r2SCAN predicts that Sr substituting for Rb (Sr_Rb) in Rb2PtH6 (space group Fm-3m) (site fraction 1/16) has a lattice constant a of 8.420 Å, a mean distance from the doped site to its 12 nearest neighbours of 2.796 Å and a change in volume per atom of -2.655 %.

r2SCAN gives Ta5Mo(010) (space group Cmmm) (d_slab = 20.8 Å) a work function of 4.87 eV.

r2SCAN+rVV10 predicts that Ag substituting for Ni (Ag_Ni) in Ni2AuSn4 (space group R-3m) (site fraction 1/8) has a substitution energy of 1.20 eV.

PBEsol predicts that CaYSe2F(100) (space group P4/nmm) (d_slab = 4.0 Å) has an ionization energy of 5.24 eV.

PBEsol gives 3C-SrIrO3 a volume of 12.1 Å³/atom.

r2SCAN+D3(BJ) predicts that Mg2NiBr6 (space group C2/m) has a net moment of 0.22 μB/atom.

M06 gives CsKLi2Cd2O4 (space group Cm) a theoretical band gap of 3.32 eV.

PBEsol gives NbRh8 (space group I4/mmm) a volume of 13.9 Å³/atom.